DFT results

tetragonal AlNaC (P4/nmm, no. 129) | HSEsol | ΔHf: 0.13 eV/atom
KCu2PS4 (P3221) | hybrid DFT (HSE06) | ΔHf: -0.62 eV/atom
rhombohedral Sn7Cd2Te10 (R3m, no. 160) | DFT (r2SCAN) | ΔHf: -0.30 eV/atom
monoclinic Cs2GeTe3 (C2/m, no. 12) | hybrid DFT (HSE06) | ΔHf: -0.78 eV/atom
rhombohedral BC2N (R3m, no. 160) | r2SCAN+rVV10 | ΔHf: -0.46 eV/atom
orthorhombic Al2ZnTe4 (Pmn21, no. 31) | r2SCAN+rVV10 | ΔHf: -0.54 eV/atom
rhombohedral B2Se3 (R32, no. 155) | DFT (r2SCAN) | ΔHf: -0.16 eV/atom
monoclinic ReScCu4Cs2Te4Se4 (C2, no. 5) | DFT (r2SCAN) | ΔHf: -0.61 eV/atom
monoclinic MoTi8Hf23O64 (Cm, no. 8) | DFT (r2SCAN) | ΔHf: -3.59 eV/atom
orthorhombic GaGeVO5 (Pnma, no. 62) | DFT (r2SCAN) | ΔHf: -2.13 eV/atom
hexagonal ZrN (P63/mmc, no. 194), spin polarisation off | r2SCAN+rVV10 | ΔHf: -2.04 eV/atom [observed: ZrN (B1, Fm-3m): formation enthalpy -368.4 kJ/mol]
rhombohedral Mg3YCa3LiS8 (R-3m, no. 166) | DFT-PBEsol | ΔHf: -1.85 eV/atom
triclinic PtCu6O8 (P-1, no. 2) | r2SCAN+U | ΔHf: -0.76 eV/atom
CsSc3Zr4N8 (R-3m) | r2SCAN+rVV10 | ΔHf: -1.92 eV/atom
orthorhombic Al2AsSCl (Pmm2, no. 25) | r2SCAN+rVV10 | ΔHf: -0.92 eV/atom
trigonal BiLiSeI2 (P3m1, no. 156) | r2SCAN+D4 | ΔHf: -0.81 eV/atom
rhombohedral GaKBr4 (R3c, no. 161) | r2SCAN+rVV10 | ΔHf: -1.35 eV/atom
rhombohedral Al31AuAs31I (R3m, no. 160) | r2SCANh | ΔHf: -0.61 eV/atom
rhombohedral Bi2TlTe4 (R-3m, no. 166) | r2SCAN+rVV10 | ΔHf: -0.24 eV/atom
cubic NiGe2F6 (Pa-3, no. 205) | r2SCANh | ΔHf: -2.31 eV/atom
CsAs3O6 (C2/c) | hybrid DFT (HSE06) | ΔHf: -1.36 eV/atom
rhombohedral Rh3NiSi4 (R3, no. 146) | DFT (r2SCAN) | ΔHf: -0.70 eV/atom
Ca4V9C19 (Cmmm) | DFT (r2SCAN) | ΔHf: -0.27 eV/atom
hexagonal PbS (P63/mmc, no. 194) | rev-vdW-DF2 | ΔHf: -0.57 eV/atom [observed: PbS (rocksalt, Fm-3m): formation enthalpy -98.3 kJ/mol (300 K)]